Computed values

Sb$_4$Se$_5$S (Cm, no. 8) by PET-OMAD-S (machine-learned potential) (remark: doubtful: it includes the strain energy of another functional's geometry) -> energy of mixing ΔE$_{mix}$ (reference states: Sb$_2$S$_3$ and Sb$_2$Se$_3$, both in space group R$\bar{3}$m) 5.456 meV per atom